Task: estimate the B2GP-PLYP-D3(BJ)//ωB97X-D3(BJ) result for the gas-phase dissociative ionization e⁻ + Cu(NMe2) → Cu⁺ + NMe2 + 2 e⁻ (remark: not checked against measurements).
Answer: thermochemical threshold energy at 0 K 9.76 eV

Task: estimate the r²SCAN-D4//ωB97X-D3(BJ) result for gaseous BH(CO) (name: carbonylhydridoboron) (remark: the singlet is spin-contaminated, so the true gap is probably about twice this).
Answer: electronic energy of the singlet relative to the triplet 0.20 eV